First-principles data

| formula | space group | theory | remark | result |
|---|---|---|---|---|
| Si(001) surface with 1 C, 2 Si and 2 H atoms added (configuration 622205) | - | PBEsol | - | E − E_start -0.39 eV |
| orthorhombic TbNiGe | Pnma | r2SCAN meta-GGA | - | cell volume per atom 18 Å³ per atom |
| tetragonal DyFeNiSi2 | I-4m2 | DFT (PBEsol) | 4f moments left out | net magnetic moment μ 0.0 μB per atom |
| monoclinic KAcRh4As4 | C2/m | HSE06 hybrid DFT | - | theoretical energy gap 0.0 eV |
| monoclinic In2ThI6 | P2_1/c | r2SCAN+rVV10 | - | crystal density 5.33 g/cm3; ΔE vs. competing phases 0 meV atom⁻¹; cohesion energy 3.27 eV/atom |
| cubic NaLuTe2 | Fd-3m | r2SCAN meta-GGA | - | heat of formation -1.5 eV/atom |
| SrRhGa | P4/nmm | r2SCAN+rVV10 | - | cell volume per atom 23 Å³ per atom |
| 350 °C-annealed GaSb with an AlSb content of 40% and zinc doping of 10^20.35 cm⁻³ (growth conditions: 695 °C, anion share 0.75, 10^−4 bar hydrogen) | - | HSE (33% exact exchange) defect energies in mass action | - | common logarithm of the number of holes per cubic centimeter 20.34; log₁₀ of the solubility C_sol in cm⁻³ 20.39; solute supersaturation Δμ -0.0244 eV |
| orthorhombic LaPdGe | Imm2 | r2SCAN meta-GGA | - | heat of formation -1.0 eV/atom |
| CdTe grown at 900 °C (anion share 0.25) with P at a doping level of 10^18 cm⁻³ | - | r2SCAN | - | common logarithm of the number of holes per cubic centimeter 17.90; log₁₀ of the concentration of compensating charges in cm⁻³ 14.98; solute supersaturation Δμ -0.770 eV |
| rhombohedral SnSiO3 | R-3 | r2SCAN+rVV10 | - | heat of formation -2.4 eV/atom |
| (001) tetragonal BaTh2Au2 surface | I4/mmm | r2SCAN meta-GGA | - | electron work function 2.1 eV |